Calculated properties

Compound  Space group  Theory  Remark  Highest zone-center phonon frequency [cm⁻¹]
Rh3Al4  R-3m  MACE-MPA-0 (machine-learned potential)  without LO-TO splitting  325